[GFN1-xTB (tight binding)] In3P2As in P3m1 (remark: without LO-TO splitting): ω_max(Γ) = 337 cm-1
[WC] HfPd2 in I4/mmm (remark: without LO-TO splitting): ω_max(Γ) = 191 cm-1
[PET-MAD-S 1.6+D3(BJ) (machine-learned potential)] Al4Te2SeS in P3m1 (remark: without LO-TO splitting): ω_max(Γ) = 453 cm-1
[SevenNet-0 (machine-learned potential)] Na2AgF4 in Cmmm (remark: without LO-TO splitting): ω_max(Γ) = 391 cm-1